DFT results

YPd8Ga4 (C2/m), neutral Y-on-Ga antisite, 26-atom cell
functional: r²SCAN
density of states N(E) averaged over approximately EF ± 0.4 eV: 0.366 states/eV per atom

MoTa2 (100) surface (C2/m, #12), 16.0 Å film
functional: r2SCAN+SOC
vacuum work function: 3.92 eV